{"compound": "Co4Rh", "space_group": "I4/m", "system": "+2% biaxial strain in the (001) plane", "method": "SevenNet-l3i5 (machine-learned potential)", "strain energy Es [meV atom⁻¹]": 2.996, "average in-plane normal stress (+ tensile, − compressive) [GPa]": 1.875}
{"compound": "orthorhombic BaSr2CaO4", "space_group": "Cmmm, #65", "system": "(001)-plane biaxial strain: -1.6%", "method": "rigid-ion Morse (force field)", "strain energy Es [meV atom⁻¹]": 4.048, "average in-plane normal stress (+ tensile, − compressive) [GPa]": -2.444}